| formula | space group | functional | magnetic moment per atom [Bohr magnetons per atom] |
|---|---|---|---|
| LiSnSbSe$_3$ | P2$_1$/c, no. 14 | r2SCAN+rVV10 | 0.00 |